Calculations on the initial uptake of MoCl5 after the inhibitor pyridine (100 Pa; a full layer wherever it stays) on bare Mo(110) vs. a-HfO2 (6.7 OH/nm²) (10 Pa precursor partial pressure) with transition-state theory on optB88-vdW//r2SCAN+rVV10 (no better than guessing on published processes) (remark: r2SCAN+rVV10 missed its lab check on sticking probabilities; first steps on ideal surfaces, not a film's selectivity; one patch of a glass that a learned potential made; this approach missed its lab check on selectivity; uptake on HfO2 may be too high; uptake on Mo(110) may be too high) yield a log10 of the uptake rate on Mo(110) over that on HfO2 (250 °C) of 0.0.